First-principles data

Within DFT (PBEsol), Ni₅InCu₄Bi₂ [Cm] is found to have a mean distance between the indium site and the 14 closest atoms of 2.782 Å.